First-principles data

Within r2SCAN+rVV10 for the defects, against the other code's G0W0 band edges, I4SnSr in C2/m (remark: relaxed again to an a axis 7% shorter than its try's) is found to have an n-type doping limit below the G0W0 CBM of 1.05 eV.